First-principles data

## wurtzite AlN (P63mc), Y on Al's site, charge +1, spin 1/2, about Cs symmetry, nucleus: N with 3 Al at 1.91 to 1.96 Å and 1 Y at 2.21 Å, with the most spin
r2SCAN on HSE06 geometries results
remark: in a test radical the isotropic part was over 25% off the all-electron value
¹⁴N isotropic hyperfine coupling constant: 37.9 MHz
¹⁴N anisotropic hyperfine constant b (A∥ = a + 2b): 28.5 MHz